{"formula": "Eu1 Mg5", "sg": "Cmmm", "xc": "LDA+U+SOC", "remark": "not the ground state", "electronic density of states near the Fermi level (within about 0.2 eV) [states/eV per atom]": 0.472, "highest spin moment of any atom [μ_B]": 6.742, "highest atom-resolved orbital moment mL in absolute value [μ_B]": 0.027}
{"formula": "Al5 Ni3 Rh1 Ru1", "sg": "P4mm", "xc": "GGA-PBEsol", "volume per atom [Å³ per atom]": 12.3}
{"formula": "Au1 O2 Sr1", "sg": "P4/mmm", "xc": "r²SCAN", "electronic density of states near the Fermi level (within about 0.2 eV) [states/eV per atom]": 0.114, "G_Hill [GPa]": 47.82, "VRH Young's modulus [GPa]": 125.5, "C11 [GPa]": 285.6, "C12 [GPa]": 148.0, "C13 [GPa]": 31.46}
{"formula": "Cr3 Cu1", "sg": "Cmmm", "xc": "r²SCAN", "electronic density of states near the Fermi level (within about 0.2 eV) [states/eV per atom]": 0.775, "average vF [10⁵ m/s]": 3.782, "G_Hill [GPa]": 94.36, "VRH Young's modulus [GPa]": 250.4, "Poisson's ratio (Hill)": 0.327, "polycrystalline longitudinal elastic wave velocity vl [km/s]": 6.766}
{"formula": "Ba1 Mg1 Sr2 Te4", "sg": "P2/m", "xc": "MS-PBEl", "E_f [eV/atom]": -1.52}
{"formula": "Sb2 Zn1", "sg": "P-3m1", "case": "keeping the CdSb2 lattice", "xc": "r²SCAN", "calculated Eg [eV]": 0.00}
{"formula": "krypton", "sg": "P63/mmc", "measured": "Kr (solid, Fm-3m): refractive index = 1.367 (at 589 nm, 67 K)", "xc": "r²SCAN+D3(BJ)", "photon energy at which the absorption coefficient reaches 10 μm⁻¹ [eV]": 8.731, "spectral reflectance at 589 nm [%]": 3.398, "n(589 nm)": 1.452, "extinction coefficient at 589 nm": 0.000, "n(193 nm)": 1.564, "extinction coefficient at 193 nm": 0.000}
{"formula": "C8H10P2", "sg": "P21/c", "xc": "r²SCAN+D3(BJ)", "a-axis length [Å]": 6.467, "cell parameter along the b axis [Å]": 7.733, "unit-cell edge length c [Å]": 9.601, "calculated density [g/cm³]": 1.270, "mean distance to the closest neighbouring atom [Å]": 1.175, "angle between the a and c axes of the conventional cell [degrees]": 113.7}
{"formula": "ordered Hf1.5Ti0.5N", "sg": "Amm2", "case": "+0.5% (001) biaxial strain", "xc": "r²SCAN", "electronic density of states near the Fermi level (within about 0.2 eV) [states/eV per atom]": 0.421, "total energy per atom referenced to zero strain [meV per atom]": 0.990, "average in-plane normal stress (+ tensile, − compressive) [GPa]": 2.301}
{"formula": "LuHgSn2", "sg": "P4/nmm", "xc": "PET-OMAD-S (machine-learned potential)", "volume per atom [Å³ per atom]": 23.4}
{"formula": "Al6 Cu1 Ru2", "sg": "Immm", "xc": "HSE", "E_f [eV/atom]": -0.34}
{"formula": "Ge2 Ti2 W1", "sg": "P4/mbm", "xc": "HSEsol", "calculated Eg [eV]": 0.00}
{"formula": "C1 Si1 Sn1 Ta1", "sg": "Pmm2", "xc": "r²SCAN", "E_f [eV/atom]": 0.77}
{"formula": "VBiO3", "sg": "Pm-3m", "xc": "r²SCAN+SOC", "remark": "not the ground state", "magnetic moment [μ_B/atom]": 0.32}
{"formula": "Fe7 Sn1", "sg": "I4/mmm", "case": "keeping the Fe7Ge lattice", "xc": "r²SCAN", "electronic density of states near the Fermi level (within about 0.2 eV) [states/eV per atom]": 0.583, "degree of spin polarisation around EF [%]": -44.00, "highest spin moment of any atom [μ_B]": 2.857}
{"formula": "C2H12Ga2N2", "sg": "P21/c", "xc": "DFT-LDA", "remark": "doubtful", "directionally averaged hole effective mass (harmonic mean) [m_e]": 2.780}
{"formula": "As1 Pd1 Rh1", "sg": "P-62m", "case": "uniaxial [0001] strain of +2%, laterally clamped", "xc": "r²SCAN", "calculated Eg [eV]": 0.00}
{"formula": "MgAsF5", "sg": "Immm", "xc": "GGA-PBEsol", "calculated density [g/cm³]": 3.392, "a-axis length [Å]": 3.681, "cell parameter along the b axis [Å]": 6.533, "unit-cell edge length c [Å]": 7.909}
{"formula": "Hf2Zr2NbS10", "sg": "P3m1", "case": "at 2 GPa", "xc": "r²SCAN+D3(BJ)", "a-axis length [Å]": 3.563, "unit-cell edge length c [Å]": 28.31, "calculated density [g/cm³]": 5.083, "mean distance to the closest neighbouring atom [Å]": 2.522, "smallest first-neighbour distance of niobium [Å]": 2.506, "d_max from Nb to its first coordination shell [Å]": 2.507}
{"formula": "body-centered tetragonal boron nitride", "xc": "TPSS", "conduction-band effective mass [m_e]": 0.42}
{"formula": "Hf4 Mg1 N5", "sg": "I4/m", "case": "uniaxial [001] strain of +1.5%, laterally clamped", "xc": "MS0", "electronic density of states near the Fermi level (within about 0.2 eV) [states/eV per atom]": 0.204}
{"formula": "ordered Cd0.75Zn0.25S0.75Se0.25", "sg": "Amm2", "xc": "MACE-MPA-0+D3(BJ) (machine-learned potential)", "volume per atom [Å³ per atom]": 24.5}
{"formula": "Cu1 Ru4", "sg": "I4/m", "case": "applied [100]–[001] shear of +5.4%", "xc": "MACE-MPA-0 (machine-learned potential)", "total energy per atom referenced to zero strain [meV per atom]": 20.70, "shear stress τ [GPa]": 8.966}
{"formula": "B19 WIr", "case": "-1.2% uniaxial strain parallel to [001]", "xc": "r²SCAN+D3(BJ)", "electronic density of states near the Fermi level (within about 0.2 eV) [states/eV per atom]": 0.560, "average vF [10⁵ m/s]": 5.904, "total energy per atom referenced to zero strain [meV per atom]": 3.879, "uniaxial stress (+ tensile, − compressive) [GPa]": -6.947}